Relaxed structures from a DFT study of P on Ge's site next to Sb on Si's site in SiGe (F-43m); an ordered alloy

They can include metastable forms, forms that only their symmetry keeps from distorting, and reference structures, such as a clean host or a free molecule. Many lattices were held, and may come from another functional. Learned potentials proposed many of the starting structures, and made any amorphous part.

A supercell with the defect (107 Ge, 1 P, 1 Sb and 107 Si atoms, charge +1, net moment 1 μB), relaxed in HSE06:
216
Lattice="-0.0001 0 -16.6403 16.6402 0 0.0001 0 -16.6402 0" pbc="T T T"
Ge 2.753 -13.847 -16.634
Ge 5.544 -11.09 -16.637
Ge 8.322 -8.324 -16.638
Ge 5.542 -5.57 -16.635
Ge 11.111 -5.562 -16.636
Ge 16.629 -5.556 -16.638
Ge 2.749 -2.779 -16.634
Ge 13.872 -2.777 -16.636
Ge 16.637 0.002 -16.638
Ge 5.402 -16.548 -16.499
Ge 8.405 -2.895 -16.519
Si 1.382 -15.254 -15.251
Si 12.464 -15.25 -15.274
Si 4.158 -12.476 -15.252
Si 9.709 -12.501 -15.275
Si 15.251 -12.481 -15.253
Si 1.382 -9.711 -15.251
Si 6.934 -9.709 -15.253
Si 12.478 -9.709 -15.254
Si 9.706 -6.936 -15.252
Si 12.484 -4.161 -15.252
Si 15.253 -1.386 -15.252
Si 6.936 -15.233 -15.225
Si 4.152 -6.947 -15.246
Si 15.248 -6.939 -15.25
Si 1.372 -4.169 -15.245
Si 6.907 -4.201 -15.212
Si 4.106 -1.417 -15.201
Si 9.727 -1.38 -15.228
Ge 11.091 -13.87 -13.872
Ge 16.638 -13.866 -13.866
Ge 2.77 -11.095 -13.864
Ge 8.321 -11.108 -13.882
Ge 13.867 -11.093 -13.869
Ge 5.546 -8.33 -13.86
Ge 11.093 -8.322 -13.867
Ge 16.638 -8.322 -13.865
Ge 2.769 -5.551 -13.863
Ge 13.865 -5.55 -13.863
Ge 11.111 -2.777 -13.851
Ge 16.63 -2.775 -13.858
Ge 8.316 -0.004 -13.856
Ge 13.854 0.001 -13.881
Ge 5.541 -13.848 -13.849
Ge 8.321 -5.571 -13.842
Ge 5.542 -2.779 -13.844
Ge 2.741 0.001 -13.835
Si 4.157 -15.254 -12.477
Si 9.708 -15.252 -12.48
Si 15.249 -15.254 -12.486
Si 1.385 -12.482 -12.479
Si 6.935 -12.471 -12.473
Si 12.48 -12.48 -12.485
Si 4.157 -9.711 -12.476
Si 9.706 -9.712 -12.488
Si 15.252 -9.708 -12.48
Si 1.383 -6.936 -12.477
Si 6.93 -6.95 -12.464
Si 12.477 -6.935 -12.479
Si 4.152 -4.168 -12.467
Si 9.706 -4.162 -12.477
Si 15.248 -4.163 -12.475
Si 1.365 -1.39 -12.459
Si 6.931 -1.388 -12.469
Si 12.488 -1.384 -12.473
Ge 5.544 -16.639 -11.09
Ge 16.63 -16.637 -11.081
Ge 2.773 -13.866 -11.091
Ge 8.321 -13.864 -11.094
Ge 13.869 -13.864 -11.1
Ge 0.001 -11.093 -11.094
Ge 5.547 -11.092 -11.087
Ge 11.096 -11.09 -11.101
Ge 2.772 -8.322 -11.092
Ge 8.323 -8.328 -11.086
Ge 13.867 -8.319 -11.095
Ge 5.546 -5.553 -11.084
Ge 11.093 -5.547 -11.092
Ge 16.638 -5.548 -11.092
Ge 2.766 -2.774 -11.084
Ge 8.322 -2.775 -11.09
Ge 13.867 -2.774 -11.087
Ge 11.095 0.002 -11.094
Si 1.394 -15.254 -9.701
Si 6.934 -15.251 -9.709
Si 12.486 -15.25 -9.715
Si 4.16 -12.482 -9.705
Si 9.71 -12.474 -9.715
Si 15.256 -12.479 -9.709
Si 1.386 -9.708 -9.706
Si 6.934 -9.708 -9.706
Si 12.481 -9.704 -9.709
Si 4.157 -6.938 -9.703
Si 9.706 -6.926 -9.702
Si 15.252 -6.934 -9.706
Si 1.382 -4.163 -9.703
Si 6.934 -4.161 -9.705
Si 12.478 -4.16 -9.705
Si 4.159 -1.386 -9.705
Si 9.709 -1.386 -9.709
Si 15.252 -1.387 -9.706
Ge 8.325 -16.635 -8.329
Ge 13.878 -16.632 -8.332
Ge 0.007 -13.864 -8.323
Ge 5.55 -13.866 -8.319
Ge 11.106 -13.854 -8.338
Ge 2.776 -11.093 -8.321
Ge 8.328 -11.085 -8.329
Ge 13.871 -11.089 -8.325
Ge 0.001 -8.319 -8.321
Ge 5.547 -8.327 -8.322
Ge 11.096 -8.313 -8.323
Ge 2.77 -5.55 -8.319
Ge 8.321 -5.531 -8.306
Ge 13.867 -5.545 -8.321
Ge 5.544 -2.776 -8.323
Ge 11.094 -2.769 -8.319
Ge 16.633 -2.774 -8.323
Ge 2.789 0 -8.305
Si 9.719 -15.241 -6.958
Si 12.499 -1.386 -6.953
Si 4.181 -15.252 -6.913
Si 15.262 -15.25 -6.94
Si 1.392 -12.48 -6.934
Si 6.934 -12.464 -6.95
Si 12.486 -12.474 -6.94
Si 4.16 -9.709 -6.932
Si 9.71 -9.698 -6.939
Si 15.256 -9.704 -6.934
Si 1.385 -6.935 -6.931
Si 6.935 -6.941 -6.942
Si 12.481 -6.928 -6.934
Si 4.158 -4.161 -6.937
Si 15.252 -4.16 -6.932
Si 9.709 -4.139 -6.913
Si 1.377 -1.385 -6.943
Si 6.936 -1.385 -6.948
Ge 11.133 -16.607 -5.587
Ge 13.885 -13.854 -5.56
Ge 8.351 -13.832 -5.582
Ge 11.106 -11.076 -5.559
Ge 5.541 -5.564 -5.566
Ge 2.753 -2.779 -5.567
Ge 2.778 -13.87 -5.544
Ge 0.008 -11.091 -5.55
Ge 5.55 -11.094 -5.548
Ge 2.773 -8.322 -5.547
Ge 8.321 -8.319 -5.549
Ge 13.87 -8.313 -5.55
Ge 11.092 -5.542 -5.544
Ge 16.638 -5.547 -5.548
Ge 13.867 -2.769 -5.549
Ge 8.307 -2.741 -5.526
Ge 0 0.002 -5.549
Ge 5.58 -0.016 -5.527
Si 1.385 -15.252 -4.162
Si 7.009 -15.227 -4.187
Si 12.504 -15.241 -4.173
Si 4.182 -12.501 -4.162
Si 9.719 -12.456 -4.173
Si 15.262 -12.474 -4.164
Si 1.394 -9.713 -4.16
Si 6.934 -9.705 -4.163
Si 12.486 -9.699 -4.163
Si 4.157 -6.937 -4.159
Si 9.708 -6.934 -4.161
Si 15.25 -6.928 -4.16
Si 1.382 -4.163 -4.16
Si 6.936 -4.189 -4.18
Si 12.464 -4.14 -4.164
Si 4.129 -1.384 -4.182
Si 15.256 -1.386 -4.163
Si 9.746 -1.316 -4.195
P 8.539 -16.437 -2.979
Ge 5.404 -2.913 -2.864
Ge 13.876 -16.634 -2.779
Ge 0 -13.864 -2.775
Ge 5.58 -13.888 -2.757
Ge 11.133 -13.827 -2.808
Ge 2.789 -11.108 -2.774
Ge 8.325 -11.085 -2.779
Ge 13.878 -11.082 -2.781
Ge 5.544 -8.323 -2.775
Ge 11.096 -8.319 -2.775
Ge 16.63 -8.332 -2.776
Ge 2.741 -5.578 -2.774
Ge 8.316 -5.558 -2.77
Ge 13.854 -5.533 -2.775
Ge 16.637 -2.776 -2.775
Ge 11.08 -2.741 -2.761
Ge 2.76 -0.004 -2.769
Si 9.746 -15.22 -1.458
Si 15.256 -15.25 -1.387
Si 4.128 -15.232 -1.39
Si 1.377 -12.47 -1.389
Si 6.936 -12.466 -1.388
Si 12.499 -12.461 -1.388
Si 4.159 -9.708 -1.387
Si 9.71 -9.705 -1.388
Si 15.252 -9.707 -1.386
Si 1.365 -6.954 -1.383
Si 6.931 -6.945 -1.385
Si 12.488 -6.94 -1.389
Si 4.107 -4.213 -1.357
Si 9.727 -4.186 -1.394
Si 15.253 -4.162 -1.387
Si 1.375 -1.389 -1.384
Sb 6.917 -1.377 -1.395
Si 12.497 -1.385 -1.388
Ge 8.307 -13.888 -0.033
Ge 13.868 -13.864 -0.005
Ge 11.094 -11.094 -0.004
Ge 16.633 -11.091 0
Ge 2.766 -8.33 0.001
Ge 13.867 -8.326 0
Ge 11.08 -0.012 -0.033
